Computed values

| compound | system | method | remark | result |
|---|---|---|---|---|
| N-on-O substitutional defect near the amorphous HfO2/amorphous In3GaZn2O8 heterointerface | at a depth of 0.5 Å in amorphous HfO2 from interface 1, with 2 Hf, 1 In and 1 Zn nearest neighbors | HISS | one site in one model; a metastable level in HSE06; the same calculation in HSE06 missed its lab check | Fermi level above the amorphous In3GaZn2O8 VBM at which charge states 0 and -1 have equal formation energy 1.33 eV |
| oxygen interstitial near the heterointerface of an amorphous Al2O3 film on amorphous In3GaZn2O8 | 3.6 Å into the amorphous Al2O3 from interface 1, bonded to 1 Al + 1 In + 1 O at charge +1, bonded to 3 Al at charge -2 | r2SCAN | one site in one model; a metastable level in HSE06; the glass itself may hold the carrier; not converged with the cell's size; the same calculation in HSE06 missed its lab check | Fermi level above the amorphous In3GaZn2O8 VBM at which charge states 0 and -1 have equal formation energy 0.75 eV; Fermi level above the amorphous In3GaZn2O8 VBM at which charge states -1 and -2 have equal formation energy 0.91 eV |